{"formula": "low-density non-crystalline InGaZnO4 (mass density 5.53 g/cm³)", "case": "Zn atom (bonded to 4 O; 3.33 Å from the defect) at an O vacancy (charge 0; the missing O was bonded to 1 In, 1 Ga and 1 Zn; nearest metals Zn at 2.2 Å, In at 2.2 Å, Ga at 2.6 Å, Zn at 3.2 Å and Zn at 3.3 Å)", "xc": "HSE06 on r2SCAN geometries", "remark": "such values missed their lab check; a learned potential made the glass; it may ionize in a larger cell", "quadrupole coupling C_Q of ⁶⁷Zn [MHz]": 8.1}